Calculated properties

Crystal, Symmetry, Case, Functional, Result
potassium gold fluoride (K2AuF), R-3m, -, DFT-HSE06, theoretical lowest direct bandgap 2.843 eV; hole conductivity effective mass (directional harmonic mean) 1.160 m_0; Hill shear modulus 8.34 GPa; Young's modulus (Voigt–Reuss–Hill average) 21.60 GPa; stiffness matrix element C11 23.77 GPa; stiffness matrix element C12 12.18 GPa
LaYPdCu intermetallic, Amm2, -, DFT-r2SCAN, calculated density 6.961 g/cc; avg. NN distance rNN 2.894 Å; unit-cell parameter a 4.620 Å; lattice parameter b 3.862 Å; length of lattice vector c 10.64 Å; average Cu-site bond length (9 nearest neighbors) 2.999 Å
Pd2Tl3 intermetallic, P-3m1, -, DFT-r2SCAN, volume per atom 22.2 Å^3/atom
NiP2O6, C2/m, on the lattice of NiV2O6, DFT-PBEsol, lowest zone-center optical phonon frequency (negative if imaginary) -306.3 1/cm